Crystal  Space group  System  Theory  Remark  Energy of formation [eV per atom]
Y2NF2Br  P-6m2  -  PBEsol  -  -3.05
Hf2ZrC3  P2/m  -  revTPSS  doubtful: it includes the strain energy of another functional's geometry  -1.10
SrSc2TiO6  R32  -  r2SCAN  -  -3.39
GaTe  -  2D slab  PBE+D3(BJ)  -  -0.26